| formula | space group | case | theory | remark | result |
|---|---|---|---|---|---|
| orthorhombic MnAl6 | - | - | r²SCAN | - | average DOS within approximately ±0.4 eV of the Fermi level 0.306 states/eV per atom |
| ordered K1.5Na0.5PO3F | P-3m1 | Na(K)⁰ center (20-fold site), 28-atom cell, chemical potentials of the pure elements | MACE-MPA-0 (machine-learned potential) | - | formation energy E_f 0.20 eV |
| MgCu2SiS4 | Pmn21 | Lu(Mg) center, substituted fraction x = 1/4 | SOGGA11 | doubtful: the moment doesn't fit the electron count, so bands are partly filled on this k-mesh | total magnetization of the cell 0.629 μ_B; largest on-site spin moment 0.107 μ_B |
| ordered Mg0.6Hg0.4Se(100) surface | I-4m2 | 8.5 Å thick | HISS | doubtful: it includes the strain energy of another functional's geometry | surface energy γ 0.37 J/m2 |
| Sr2CdO3 | Immm | - | mBEEF | - | calculated bandgap 1.20 eV |
| hexagonal ZrO | - | Sb(Zr) center (6-fold site), with 11.1% antimony | HSE06 | - | average DOS within approximately ±0.4 eV of the Fermi level 0.135 states/eV per atom |
| Cu4Cd2Si2TeSe7 | Cm | - | HSE06 | - | calculated bandgap 0.00 eV |
| RuBC | Amm2 | - | vdW-DF3-opt1 | - | average DOS within approximately ±0.4 eV of the Fermi level 0.614 states/eV per atom |
| Ti-Fe-Au compound Ti9Fe2Au16 | C2/m | widely separated impurity pair | PBEsol | - | average DOS within approximately ±0.4 eV of the Fermi level 0.469 states/eV per atom; pair interaction energy (negative = attractive) 0.420 eV |
| Rb2LiVS4 | Fddd | (010) surface, 9.8 Å film | PBEsol | - | surface energy γ 0.24 J/m2 |
| strontium tin sulfide (SrSnS2) | P21/m | (100) slab, 4.2 Å thick | r²SCAN+D3(BJ)-ATM | - | ionization potential (IP) 4.54 eV |
| antiperovskite Ca3SnO | Pm-3m | As(Sn) center, substituted fraction x = 1/8 | LDA | doubtful: it includes the strain energy of another functional's geometry | ΔE_sub -0.34 eV |